Crystal & Space group & System & Method & Remark & Largest local spin magnetic moment μ_spin [μB] & experiment \\
\hline
Ca2CoVO6 & P4/mmm & - & PBEsol & doubtful & 1.421 & - \\
MnI2 (manganese iodide) & P-3m1 & at 8 GPa & LDA+U & not the ground state & 4.447 & MnI2 (CdI2 type, P-3m1) at ambient pressure: ordered moment 4.6 μB (for Mn, helimagnetic phase) \\